Computed values

Compound & Functional & Energy of the quartet relative to the doublet [kJ/mol] \\
\hline
gaseous CoCl2(CO)3 & r2SCAN-D4//ωB97X-D3(BJ) & 79.7 \\